When BaW2O7 (P-3, trigonal) is calculated with r²SCAN+rVV10, the ρ is 6.94 g/cm³, the decomposition energy ΔE_d (compound minus competing phases) is 57 meV per atom and the energy of cohesion is 6.51 eV per atom.

We ran r²SCAN+DMFT at 600 K with a fixed double counting, paramagnetic on C15 HfCo2 (double counting: fixed, kelvin: 600) and found that its energy gap from paramagnetic DMFT is 0.0 eV.

When the (213) face of NbZnGaAl (I-4m2, tetragonal) is calculated with DFT (r2SCAN), the surface formation energy is 1.87 J/m².

We ran r²SCAN+rVV10 on Mg2SnSiP4 (I-4, tetragonal) and found that its ρ is 2.92 g/cm³, its decomposition energy ΔE_d (compound minus competing phases) is 4 meV per atom and its energy of cohesion is 3.72 eV per atom.